DFT results

According to DFT (r2SCAN), tetragonal Zr$_{9}$Si$_{7}$O$_{32}$ (I-42m) has an E$_{f}$ of -3.41 eV/atom.
According to DFT (r2SCAN), rhombohedral Rh$_{3}$Ga$_{5}$GeO$_{14}$ (R3) has an E$_{f}$ of -1.60 eV/atom.
According to DFT (r2SCAN), NbNi (R-3m) has an E$_{f}$ of -0.21 eV/atom. Experiment gives NbNi (phase not stated) a formation enthalpy of -45.2 kJ/mol.
According to r²SCAN+rVV10, Pd8BiS (I4/mmm) has an E$_{f}$ of -0.16 eV/atom.
According to DFT (r2SCAN), Ir6Pt2B8Br3 (P-1) has an E$_{f}$ of -0.27 eV/atom.
At the r²SCAN+U level, kagome-staircase manganese orthovanadate shows an E$_{f}$ of -2.30 eV/atom.
At the r²SCAN+rVV10 level, tetragonal B$_{14}$As$_{3}$P$_{11}$ (P-4m2) shows an E$_{f}$ of -0.40 eV/atom.
At the r²SCAN+rVV10 level, monoclinic radium nitrate (P2$_{1}$/m) (non-spin-polarized) shows an E$_{f}$ of -1.18 eV/atom.
At the r²SCAN+rVV10 level, trigonal Zr$_{4}$Mg$_{2}$Tb$_{2}$NaB$_{10}$ (P-3m1) shows an E$_{f}$ of -0.77 eV/atom.
According to OFR2, tetragonal GaFe (P4/mmm) has an E$_{f}$ of -0.11 eV/atom.
According to DFT (r2SCAN), rhombohedral GaCrB$_{2}$O$_{6}$ (R-3) has an E$_{f}$ of -2.43 eV/atom.
At the DFT (r2SCAN) level, ThCo (Cmcm) shows an E$_{f}$ of -0.17 eV/atom.